DFT results

corundum (Al₂O₃), Cl_{O}–Y_{Al}, charge +2, spin 1/2, about C1 symmetry, nucleus: O with 3 Al at 1.87 to 2.00 Å, with the most spin / PBEsol on HSE06 geometries / isotropic ¹⁷O hyperfine coupling a: -23.0 MHz / axial ¹⁷O hyperfine coupling b (A∥ = a + 2b): -77.9 MHz / quadrupole coupling eQVzz/h of ¹⁷O: -7.32 MHz / net spin on the atom (in its Voronoi cell): 0.489 electrons